Computed values

WCoPt2 (Cmcm, No. 63) by LDA (remark: doubtful: it includes the strain energy of another functional's geometry) => energy of mixing from WCo3 and WPt3 in the P63/mmc structure 33.43 meV/atom